First-principles data

methylated amorphous SiO$_2$ with 2.8 × 10¹⁴ Si-CH$_3$/cm² and 1.4 × 10¹⁴ OH/cm² (SiOCH model), (dimethylamino)dimethyl(3,3,3-trifluoropropyl)silane adsorbed, slab cell with a surface area of 1.45 nm² by transition-state theory on optB88-vdW//r2SCAN+rVV10 (remark: not checked against measurements; one patch of a glass that a learned potential made; the slab may have a lower form) → Arrhenius E$_a$ for molecular desorption at 250 °C 1.06 eV, decadic logarithm of the molecular desorption rate constant in s⁻¹ at 150 °C 6.2, decadic logarithm of the molecular desorption rate constant in s⁻¹ at 250 °C 8.7, decadic logarithm of the molecular desorption rate constant in s⁻¹ at 350 °C 10.3, decadic logarithm of the molecular desorption rate constant in s⁻¹ at 450 °C 11.4